{"formula": "CaUSi4", "sg": "Pmma", "xc": "DFT (r2SCAN)", "remark": "not the ground state", "DOS within ~0.4 eV of EF [states/eV per atom]": 0.765, "spin polarization near the Fermi level [%]": 30.01, "maximum local spin moment [Bohr magnetons]": 1.975}